First-principles data

- α-cristobalite SiO2(101) with 4.9 NH2 per nm², band of the symmetric N-H stretch of weakly hydrogen-bonded NH2 bonded to Hf and Si (one mode per cell) at the reacting site after the step N-H* + HfCl4 → N-HfCl3* + HCl, 1.6 nm² cell: r²SCAN+rVV10 (remark: such values missed their lab check in r2SCAN+rVV10; one of several forms of this termination; the product may have lower forms; rough for a hydrogen-bonded group) anharmonic wavenumber (Morse estimate) 3209 cm-1
- fluorinated monoclinic HfO2(-111), with 18.3 F per nm², ligand transfer F* + Al(CH3)3 → CH3* + AlF(CH3)2, which hands CH3 to a top Hf atom (originally bonded to 5 F and 3 O; already with 1 CH3 in place of as many F), 1.31 nm² cell: transition-state theory on rev-vdW-DF2//r²SCAN+rVV10 (remark: r2SCAN+rVV10 missed its lab check on barriers; a higher saddle may lie on the way; a surface atom is also pulled from its site; the products lie above the transition state; the starting surface has a lower form; the surface is metastable, as it has a lower form) log10 of the rate of crossing the barrier in s⁻¹ (from the gas at 1 Torr, per free site, 150 °C) -3.2, log10 of the rate of crossing the barrier in s⁻¹ (from the gas at 1 Torr, per free site, 250 °C) -2.8, log10 of the rate of crossing the barrier in s⁻¹ (from the gas at 1 Torr, per free site, 350 °C) -2.5, log10 of the rate constant of crossing the barrier in s⁻¹ (from the adsorbed state, 150 °C) 2.3, log10 of the rate constant of crossing the barrier in s⁻¹ (from the adsorbed state, 250 °C) 4.1, log10 of the rate constant of crossing the barrier in s⁻¹ (from the adsorbed state, 350 °C) 5.2